## trigonal PbMn2Cl6 (P-31m), -1% strain applied along the [0001] axis
PET-OMat-S (machine-learned potential) results
strain energy per atom: 0.217 meV per atom
uniaxial stress (tension positive): -0.263 GPa

## triclinic CdMgZn3O5 (P1), +2.4% strain applied along the [010] axis
GGA-PBEsol results
strain energy per atom: 2.177 meV per atom
uniaxial stress (tension positive): 2.437 GPa